Formula, System, Theory, Remark, Result
"ZrO2:Mg (Pca2₁, 3.12% cation-site substitution, 1.56% of O sites vacant for charge balance)", "lattice-matched to the polar phase's (111) plane under +1% biaxial strain, own minimum-energy orientation, cation disorder from a single Zr31MgO63 SQS", r2SCAN+rVV10, -, ECN of Mg 5.4; average bond distance of Mg to its bonded neighbors 2.113 Å; ECN of Zr 6.6; average bond distance of Zr to its bonded neighbors 2.148 Å; ECN of O 3.4; average bond distance of O to its bonded neighbors 2.147 Å
tetragonal (P42/nmc) HfO2 with Mg on 3.12% of the cation sites and compensating vacancies on 1.56% of the O sites, "clamped to the polar phase's (111) plane at +3% biaxial strain, in its own lowest orientation, one quasi-random Hf31MgO63 cell", r2SCAN+rVV10, "the tetragonal cell is distorted, and is tetragonal only on average", ECN of Mg 4.9; average bond distance of Mg to its bonded neighbors 2.078 Å; ECN of Hf 6.3; average bond distance of Hf to its bonded neighbors 2.121 Å; ECN of O 3.2; average bond distance of O to its bonded neighbors 2.122 Å